In₃Al₄As₄P₃ (space group R3m) was studied in SevenNet-0 (machine-learned potential), where its arithmetic mean of the Voigt and Reuss shear moduli equals 23.62 GPa, its VRH Young's modulus equals 62.67 GPa, its c11 equals 102.5 GPa, its c12 equals 46.05 GPa, its c13 equals 37.49 GPa and its c33 equals 95.87 GPa.
Zn4Si3GeO12 (space group P-1) (at 5 GPa) was studied in rigid-ion Morse (force field), where its mean atomic volume equals 9 A^3/atom.
CaMg₂CrSe₄ (space group Fmmm) was studied in HSE06 (remark: not the ground state), where its theoretical VBM–CBM gap equals 1.6 eV.
Zn2SiO4 (space group I-42d) (-1% uniaxial strain along [001]) was studied in LDA, where its electron effective mass equals 0.34 m_e.